crystal	symmetry	measured	functional	result
BK3S3	R3m	-	r2SCAN	density 1.78 g/cm³
Fe3MoNiO8	Cm	-	r2SCAN+U	density 4.94 g/cm³; energy above competing phases 307 meV/atom
CaRh2P2	I4/mmm	-	r2SCAN	density 6.57 g/cm³; energy above competing phases 32 meV/atom; cohesive energy 5.01 eV/atom; states at Fermi level 0.63 per eV per atom
BiPbPd3S2	R-3m	-	r2SCAN	density 8.96 g/cm³; energy above competing phases 30 meV/atom; cohesive energy 3.75 eV/atom; states at Fermi level 0.35 per eV per atom
Li3Mn2GeAs	P4mm	-	r2SCAN	density 4.10 g/cm³; cohesive energy 3.06 eV/atom
chalcopyrite silver gallium sulfide	-	density = 4.58 g/cm³	r2SCAN+rVV10	density 4.73 g/cm³; energy above competing phases -73 meV/atom
NiPtTa	I4mm	-	r2SCAN	density 16.48 g/cm³; cohesive energy 6.68 eV/atom; states at Fermi level 0.41 per eV per atom
LiPoTl	Pnma	-	r2SCAN+rVV10	density 8.13 g/cm³; cohesive energy 2.75 eV/atom
LaPtGe2	Cmcm	-	r2SCAN	density 9.39 g/cm³; cohesive energy 5.35 eV/atom; states at Fermi level 0.334 per eV per atom
half-Heusler BiPdSc	F-43m	-	r2SCAN+rVV10	density 8.95 g/cm³; energy above competing phases -142 meV/atom; cohesive energy 4.65 eV/atom
As3PTeS4	P-1	-	r2SCAN+rVV10	density 3.56 g/cm³; energy above competing phases 78 meV/atom; cohesive energy 3.14 eV/atom
PtRb2Te	Cmcm	-	r2SCAN+rVV10	density 6.08 g/cm³; energy above competing phases 182 meV/atom; cohesive energy 3.29 eV/atom
BaPtSb	P-6m2	-	r2SCAN+rVV10	density 8.57 g/cm³; energy above competing phases -54 meV/atom; cohesive energy 4.79 eV/atom; states at Fermi level 0.60 per eV per atom
Co3Li7O10	P-1	-	r2SCAN+U	density 4.02 g/cm³; energy above competing phases 30 meV/atom
CrO5PV	C2/c	-	r2SCAN	density 4.06 g/cm³; energy above competing phases 11 meV/atom; cohesive energy 5.67 eV/atom
Ba2MnPoO6	Fm-3m	-	r2SCAN+U	density 7.43 g/cm³
Co4MnY	P6/mmm	-	r2SCAN	density 7.33 g/cm³; cohesive energy 4.48 eV/atom; states at Fermi level 0.65 per eV per atom
Ni2P2Rb	C2/m	-	r2SCAN+rVV10	density 4.50 g/cm³; energy above competing phases -49 meV/atom; cohesive energy 4.14 eV/atom; states at Fermi level 0.27 per eV per atom
Pt3SiY2	P-1	-	r2SCAN	density 11.39 g/cm³; energy above competing phases 35 meV/atom; cohesive energy 6.26 eV/atom; states at Fermi level 0.42 per eV per atom
Cl5NiRb2	P4/mmm	-	r2SCAN+U+rVV10	density 3.01 g/cm³; energy above competing phases 71 meV/atom
Pd4Rh8Te5	I4/m	-	r2SCAN	density 10.92 g/cm³; energy above competing phases 50 meV/atom; cohesive energy 4.41 eV/atom; states at Fermi level 0.63 per eV per atom
Ga2NiTb	Cmcm	-	PBE	density 8.43 g/cm³; energy above competing phases -32 meV/atom; states at Fermi level 0.43 per eV per atom
CsMgSe2TeY	Cmcm	-	r2SCAN+rVV10	density 4.30 g/cm³; energy above competing phases 48 meV/atom; cohesive energy 4.16 eV/atom
GdPbRh2	Fm-3m	-	r2SCAN	density 12.43 g/cm³; energy above competing phases 29 meV/atom; cohesive energy 4.98 eV/atom; states at Fermi level 0.48 per eV per atom